[PBEsol] Sn3Ge in Fm-3m (remark: doubtful: the k-mesh, or the interpolation on it, may be too coarse): average DOS within approximately ±0.2 eV of the Fermi level = 0.512 states/eV per atom, average band velocity magnitude at EF = 12.63 10⁵ m/s
[SOGGA] CaPdAgZn in R3m: atomic volume = 19.9 Å³ per atom